compound	system	method	remark	⁷³Ge NQCC (eQV_zz/h) [MHz]	net spin within the atom's Voronoi cell [electrons]
quartz-type GeO₂	Y_Ge-P_Ge, charge +1, spin 1/2, about C1 symmetry, nucleus: Ge with 4 O at 1.74 Å, 4.42 Å from the atom with the most spin	PBEsol on HSE06 geometries	a lower, rearranged state exists	6.92	0.000